Pd2Sn3 (P63/mmc), (0001) surface, 6.5 Å film by HSE06 → electronic DOS in a window of about ±0.2 eV centered on the Fermi energy 0.431 states/eV per atom
CoSc2Mg2(110) surface (I4/mmm, #139), 8.8 Å film by LDA → largest on-site spin moment 0.000 Bohr magnetons
MoTa (P4/nmm, #129), neutral vacancy on the Mo sublattice (14-fold site), 32-atom cell, Ta-rich by HSE06 (remark: doubtful: it includes the strain energy of another functional's geometry) → defect formation energy 4.07 eV
TlLiNa2Cl6 (R3, #146), neutral vacancy on the Tl sublattice, 40-atom cell, from the pure elements by MACE-MPA-0 (machine-learned potential) → defect formation energy 5.01 eV
ordered Si0.5Sn0.5 (Fmmm, #69) by HSE06 → electronic DOS in a window of about ±0.4 eV centered on the Fermi energy 0.053 states/eV per atom
V2NbTa3C6 (P4mm, #99), Hf substituting for vanadium (site 1 of 2), 1 in 8 by PBEsol → substitutional energy -1.15 eV
Ga3InAu4Sr2 (P-4m2, #115), neutral vacancy on the Au sublattice (site 3 of 3), 30-atom cell, from the pure elements by PBEsol → defect formation energy 1.41 eV
Pb2SO4F2 (C2/c, #15) by HSE06 → smallest interatomic separation 1.469 Å
Sr2BaS3 (Immm, #71), Lu substituting for Sr, 1 in 10 by r2SCAN+SOC (remark: doubtful: it includes the strain energy of another functional's geometry) → substitutional energy 1.20 eV
InAu2Lu2(100) surface (P4/mbm, #127), 11.6 Å film by HSE06 (remark: doubtful: it includes the strain energy of another functional's geometry) → γ_surf 1.39 J/m^2
ordered Ba0.5Sr0.5Mg2 (F-43m, #216), neutral interstitial H, 24-atom cell, from the pure elements by LAK (remark: doubtful: it includes the strain energy of another functional's geometry) → defect formation energy -0.42 eV
Al2GaCuRh2Hf3(010) surface (Amm2, #38), 12.4 Å film by r2SCAN → E_vac − E_F 4.14 eV
AuPt2Sr6(11-20) surface (P-31m, #162), 14.8 Å film by SOGGA (remark: doubtful: it includes the strain energy of another functional's geometry) → γ_surf 0.65 J/m^2
Zr2TiN2 (C2/m), neutral Ti-on-Zr antisite (4-fold site), 30-atom cell by PBEsol → electronic DOS in a window of about ±0.4 eV centered on the Fermi energy 0.469 states/eV per atom
Ni4SrP2(001) surface (P4_2/mnm, #136), 5.2 Å film by r2SCAN → average nearest-neighbour interatomic distance 2.306 Å, film thickness (nucleus to nucleus) 4.618 Å, smallest interatomic separation 2.175 Å
Hg6CdSeS6 (Imm2, #44) by PBEsol → heat of formation -0.26 eV/atom